First-principles data

When wurtzite GaN with In on 16.7% of the cation sites ((0001) film at +2% biaxial strain, one quasi-random Ga40In8N48 cell, lowest unconstrained path found for polarization reversal in 48 formula units) is calculated with r2SCAN+rVV10 (remark: not checked against measurements), the transition-state energy for polarization switching, relative to the initial polar state is 107.0 meV per formula unit. When polar o-ZrO2 with 6.25% of the cations replaced by Lu and 1.56% of the O sites left vacant as compensation ((001) film, -2% biaxial strain, Zr30Lu2O63 SQS cell, homogeneous polarization switching with polar and spacer layers interchanged) is calculated with r2SCAN (remark: not checked against measurements), the transition-state energy for polarization switching, relative to the initial polar state is 37.7 meV per formula unit, the ΔE between final and initial polarization states, E_final − E_initial, with dopants kept on their original sites is 18.9 meV per formula unit and the Ps = ΔP/2 along the c axis is 52.9 μC/cm². We ran HSE06 on r2SCAN+rVV10 geometries on polar orthorhombic (Pca21) HfO2 with S on 1.56% of the anion sites (stress-free, Hf32O63S cell, uniform polarization reversal through the tetragonal structure) (remark: not checked against measurements; the tetragonal structure is no minimum here, so the path may pass by others) and found that its transition-state energy for polarization switching, relative to the initial polar state is 92.9 meV per formula unit. When yttrium-doped wurtzite AlN (33.3% of cation sites) ((0001) film under 0% biaxial strain, one quasirandom Al32Y16N48 supercell, lowest of the unconstrained polarization-reversal paths found, 48 f.u. reversed) is calculated with PBEsol (remark: not checked against measurements), the transition-state energy for polarization switching, relative to the initial polar state is 29.4 meV per formula unit. When HfO2:Se in the polar Pca21 orthorhombic phase, 3.12% anion-site substitution (stress: 0, cell: Hf32O62Se2, polarization reversal path: lowest found without constraints, formula units switched: 32) is calculated with r2SCAN (remark: not checked against measurements; the path passes a structure below both polar states), the transition-state energy for polarization switching, relative to the initial polar state is 28.9 meV per formula unit. We ran PBEsol on carbon-doped polar orthorhombic Hf0.5Zr0.5O2 (space group Pca2_1), C on 3.12% of anion sites, compensating V_O on 3.12% of O sites (zero stress, single Hf16Zr16C2O60 SQS cell, homogeneous polarization switching with polar and spacer layers interchanged) (remark: not checked against measurements) and found that its transition-state energy for polarization switching, relative to the initial polar state is 50.5 meV per formula unit, its ΔE between final and initial polarization states, E_final − E_initial, with dopants kept on their original sites is 40.6 meV per formula unit and its Ps = ΔP/2 along the c axis is 47.5 μC/cm². When polar orthorhombic (Pca21) ZrO2 with Zn on 3.12% of the cation sites and compensating vacancies on 1.56% of the O sites ((001) film at -2% biaxial strain, one quasi-random Zr31ZnO63 cell, uniform polarization reversal with the polar and spacer layers swapping roles) is calculated with PBEsol (remark: not checked against measurements), the transition-state energy for polarization switching, relative to the initial polar state is 45.8 meV per formula unit, the ΔE between final and initial polarization states, E_final − E_initial, with dopants kept on their original sites is 25.0 meV per formula unit and the Ps = ΔP/2 along the c axis is 56.5 μC/cm². We ran r2SCAN+rVV10 on polar o-Hf0.5Zr0.5O2 with 3.12% of the cations replaced by Zn and 1.56% of the O sites left vacant as compensation ((111) film under -2% biaxial strain, one quasirandom Zr16Hf15ZnO63 supercell, lowest of the unconstrained polarization-reversal paths found, 32 f.u. reversed) (remark: not checked against measurements) and found that its transition-state energy for polarization switching, relative to the initial polar state is 27.2 meV per formula unit. When magnesium- and titanium-codoped wurtzite AlN, with 8.33% and 8.33% of cation sites occupied, respectively ((0001) film under +1% biaxial strain, one quasirandom Al40Mg4Ti4N48 supercell, lowest of the unconstrained polarization-reversal paths found, 48 f.u. reversed) is calculated with r2SCAN (remark: not checked against measurements), the transition-state energy for polarization switching, relative to the initial polar state is 73.5 meV per formula unit. When Sn-doped polar orthorhombic Hf0.5Zr0.5O2 (Pca2₁) with Sn on 6.25% of cation sites ((111) film, +2% biaxial strain, Hf15Zr15Sn2O64 SQS cell, homogeneous polarization switching with polar and spacer layers interchanged) is calculated with HSE06 on r2SCAN+rVV10 geometries (remark: not checked against measurements; may be too low, as this method's own top may lie elsewhere; another path to the same state is lower), the transition-state energy for polarization switching, relative to the initial polar state is 13.5 meV per formula unit. When strontium- and zirconium-codoped wurtzite AlN, with 8.33% and 8.33% of cation sites occupied, respectively (stress-free, one Al40Sr4Zr4N48 SQS, homogeneous ferroelectric reversal along the path through the layered-hexagonal nonpolar reference) is calculated with r2SCAN (remark: not checked against measurements), the transition-state energy for polarization switching, relative to the initial polar state is 271.1 meV per formula unit, the ΔE between final and initial polarization states, E_final − E_initial, with dopants kept on their original sites is 25.0 meV per formula unit and the Ps = ΔP/2 along the c axis is 122.9 μC/cm². We ran PBEsol on Zn,Mo-codoped polar orthorhombic ZrO2 (Pca2₁) with 3.12% Zn and 3.12% Mo on the cation sites (zero stress, single Zr30ZnMoO64 SQS cell, homogeneous polarization switching with polar and spacer layers interchanged) (remark: not checked against measurements; another path to the same state is lower) and found that its transition-state energy for polarization switching, relative to the initial polar state is 86.6 meV per formula unit. We ran r2SCAN on polar orthorhombic (Pca21) HfO2 with Y on 12.5% of the cation sites and W on 6.25% of the cation sites (stress-free, one quasi-random Hf26Y4W2O64 cell, lowest unconstrained path found for polarization reversal in 32 formula units) (remark: not checked against measurements; the saddle is unconfirmed; its saddle is one of uniform reversal) and found that its transition-state energy for polarization switching, relative to the initial polar state is 22.5 meV per formula unit. When wurtzite AlN with As on 8.33% of the anion sites (stress-free, Al48N44As4 cell, uniform polarization reversal through the layered hexagonal structure) is calculated with r2SCAN (remark: not checked against measurements), the transition-state energy for polarization switching, relative to the initial polar state is 370.6 meV per formula unit, the ΔE between final and initial polarization states, E_final − E_initial, with dopants kept on their original sites is 0.0 meV per formula unit and the Ps = ΔP/2 along the c axis is 125.3 μC/cm². We ran r2SCAN on polar o-Hf0.5Zr0.5O2 with 12.5% of the cations replaced by Gd and 3.12% of the O sites left vacant as compensation ((111) film under 0% biaxial strain, one quasirandom Hf14Zr14Gd4O62 supercell, lowest of the unconstrained polarization-reversal paths found, 32 f.u. reversed) (remark: not checked against measurements) and found that its transition-state energy for polarization switching, relative to the initial polar state is 61.1 meV per formula unit. When beryllium- and zirconium-codoped wurtzite GaN, with 16.7% and 16.7% of cation sites occupied, respectively (stress-free, one Ga32Be8Zr8N48 SQS, most favourable unconstrained ferroelectric reversal path identified in a cell of 48 f.u.) is calculated with r2SCAN+rVV10 (remark: not checked against measurements), the transition-state energy for polarization switching, relative to the initial polar state is 76.1 meV per formula unit. We ran LDA on polar Pca2₁ HfO2 with cation-site Gd and anion-site F fractions of 6.25% and 3.12% respectively (stress-free, one Hf30Gd2O62F2 SQS, most favourable unconstrained ferroelectric reversal path identified in a cell of 32 f.u.) (remark: not checked against measurements) and found that its transition-state energy for polarization switching, relative to the initial polar state is 54.6 meV per formula unit. We ran PBEsol on ZnO (wurtzite), Si content 4.17% of cation sites, compensating cation vacancies 4.17% of cation sites (stress-free, one Zn44Si2O48 SQS, most favourable unconstrained ferroelectric reversal path identified in a cell of 48 f.u.) (remark: not checked against measurements) and found that its transition-state energy for polarization switching, relative to the initial polar state is 35.3 meV per formula unit. We ran LDA on polar orthorhombic (Pca21) HfO2 with Si on 6.25% of the cation sites and Ti on 6.25% of the cation sites (stress-free, one quasi-random Hf28Si2Ti2O64 cell, uniform polarization reversal through the tetragonal structure) (remark: not checked against measurements; the polar phase is strongly distorted; the tetragonal structure is distorted) and found that its transition-state energy for polarization switching, relative to the initial polar state is 29.6 meV per formula unit, its ΔE between final and initial polarization states, E_final − E_initial, with dopants kept on their original sites is 9.3 meV per formula unit and its Ps = ΔP/2 along the c axis is 39.7 μC/cm². When calcium- and hafnium-codoped wurtzite GaN, with 8.33% and 8.33% of cation sites occupied, respectively ((0001) film, +2% biaxial strain, Ga40Ca4Hf4N48 SQS cell, homogeneous polarization switching via the h-BN-like structure) is calculated with LDA (remark: not checked against measurements), the transition-state energy for polarization switching, relative to the initial polar state is 335.6 meV per formula unit, the ΔE between final and initial polarization states, E_final − E_initial, with dopants kept on their original sites is 10.8 meV per formula unit and the Ps = ΔP/2 along the c axis is 116.9 μC/cm². When calcium- and titanium-codoped wurtzite AlN, with 8.33% and 8.33% of cation sites occupied, respectively ((0001) film under +1% biaxial strain, one quasirandom Al40Ca4Ti4N48 supercell, lowest of the unconstrained polarization-reversal paths found, 48 f.u. reversed) is calculated with PBEsol (remark: not checked against measurements), the transition-state energy for polarization switching, relative to the initial polar state is 66.8 meV per formula unit. When Sc,Mo-codoped polar orthorhombic HfO2 (Pca2₁) with 6.25% Sc and 3.12% Mo on the cation sites (cell relaxed to zero stress, single Hf29Sc2MoO64 SQS, all units switched together through Pbcm, oxygen penetrating the cation planes) is calculated with HSE06 on r2SCAN+rVV10 geometries (remark: not checked against measurements), the transition-state energy for polarization switching, relative to the initial polar state is 191.8 meV per formula unit. We ran LDA on polar orthorhombic (Pca21) ZrO2 with Mg on 6.25% of the cation sites and W on 6.25% of the cation sites (stress-free, one quasi-random Zr28Mg2W2O64 cell, uniform polarization reversal through the tetragonal structure) (remark: not checked against measurements) and found that its transition-state energy for polarization switching, relative to the initial polar state is 30.6 meV per formula unit, its ΔE between final and initial polarization states, E_final − E_initial, with dopants kept on their original sites is -2.3 meV per formula unit and its Ps = ΔP/2 along the c axis is 55.9 μC/cm². We ran LDA on polar orthorhombic (Pca21) HfO2 with Y on 6.25% of the cation sites and compensating vacancies on 1.56% of the O sites ((111) film at +2% biaxial strain, one quasi-random Hf30Y2O63 cell, uniform polarization reversal with oxygen crossing the cation planes, through Pbcm) (remark: not checked against measurements) and found that its transition-state energy for polarization switching, relative to the initial polar state is 174.8 meV per formula unit, its ΔE between final and initial polarization states, E_final − E_initial, with dopants kept on their original sites is -3.1 meV per formula unit and its Ps = ΔP/2 along the c axis is 69.9 μC/cm².